Hf₃Zr₂CN₄ in #160 by r²SCAN -> lattice parameter along the a axis 3.236 Å, lattice parameter c 39.60 Å